CdPt$_{3}$ in Pm-3m, cubic, (001) biaxial strain, ε = +1.6%; DFT (LDA); mean density of states in a window of roughly ±0.2 eV centred on E$_{F}$: 0.889 states/eV per atom; mean Fermi speed: 4.428 10⁵ m/s; strain-induced change in total energy: 4.569 meV per atom; avg. in-plane stress (+ = tension): 2.815 GPa
GaPd$_{2}$Ba in R-3m, rhombohedral; DFT-r2SCAN; mean density of states in a window of roughly ±0.2 eV centred on E$_{F}$: 0.456 states/eV per atom; mean Fermi speed: 5.418 10⁵ m/s; isotropically averaged Drude plasma energy: 4.787 eV; basal-plane Drude plasma energy ħω_p: 5.651 eV; orientationally averaged ρλ figure of merit: 14.37 10⁻¹⁶ Ω m²; product of resistivity and electron mean free path in the ab plane: 10.58 10⁻¹⁶ Ω m²
Ni$_{2}$TaSi$_{2}$ in I4/mmm, tetragonal, at the lattice parameters of HfNi$_{2}$Si$_{2}$; DFT-PBEsol; mean density of states in a window of roughly ±0.2 eV centred on E$_{F}$: 0.463 states/eV per atom; isotropically averaged Drude plasma energy: 3.782 eV; basal-plane Drude plasma energy ħω_p: 3.633 eV; c-axis unscreened plasma energy: 4.065 eV; orientationally averaged ρλ figure of merit: 15.40 10⁻¹⁶ Ω m²; product of resistivity and electron mean free path in the ab plane: 15.81 10⁻¹⁶ Ω m²
SiTe (silicon monotelluride) in P6$_{3}$/mmc, hexagonal; rSCAN; mean density of states in a window of roughly ±0.2 eV centred on E$_{F}$: 0.324 states/eV per atom; mean Fermi speed: 7.280 10⁵ m/s